Simulation summary

- film of MgSe2 (110) (Pa-3) on CuInSe2 (101) (I-42d): r²SCAN+rVV10 with HSE06 band edges valence band offset (MgSe2 relative to CuInSe2) -0.868 eV, conduction band offset (MgSe2 relative to CuInSe2) 1.06 eV
- Zn0.125Mg0.875S0.5Se0.5/ZnCdS (Zn content 12.5%), coherently strained to (001)-oriented Zn0.125Mg0.875S0.5Se0.5: HSE06 + SOC conduction band offset (Zn0.125Cd0.875S relative to Zn0.125Mg0.875S0.5Se0.5) -1.12 eV, valence band offset (Zn0.125Mg0.875S0.5Se0.5 relative to Zn0.125Cd0.875S) -0.338 eV, calculated energy gap of Zn0.125Mg0.875S0.5Se0.5 3.64 eV, calculated energy gap of Zn0.125Cd0.875S 2.19 eV
- CuPN2 (100) (I-42d)/CuI (111)A (F-43m) interface, coincidence cell 3: r²SCAN+rVV10 work of separation per unit area 0.800 J/m2, d_min (film–substrate) 1.90 angstrom, interface dipole 0.740 eV
- ThRh3 (110) (Pm-3m)/Cu (110) (Fm-3m) interface, coincidence cell 3: r²SCAN+rVV10 work of separation per unit area 3.64 J/m2, d_min (film–substrate) 2.39 angstrom, ΔΦ (ThRh3 relative to Cu) -0.260 eV
- BP (110)–Mo interface: r2SCAN meta-GGA interface energy per unit area 1.83 J/m2
- film of BaMg2Bi2 (10-11) (P-3m1) on HfO2 (110) (Fm-3m), coincidence cell 2: r²SCAN+rVV10 with HSE06 band edges valence band offset (BaMg2Bi2 relative to HfO2) 4.20 eV, conduction band offset (BaMg2Bi2 relative to HfO2) -0.663 eV
- Bi2O2Se (103) (I4/mmm)/Bi2Te3 (0001) (R-3m) interface, coincidence cell 2: r²SCAN+rVV10 work of separation per unit area 0.359 J/m2, d_min (film–substrate) 3.26 angstrom, interface dipole 0.00443 eV
- BaMg2Bi2 (10-11) (P-3m1)/AgCu2PS4 (010) (Pmn21) interface: r²SCAN+rVV10 work of separation per unit area 0.466 J/m2, d_min (film–substrate) 2.58 angstrom, interface dipole -0.507 eV